Simulation summary

DFT-r2SCAN gives LaTaO4 (Cmc21) (+3% uniaxial strain along [100]) (remark: doubtful) a hole mass (harmonic mean over directions) of 2.575 m_e.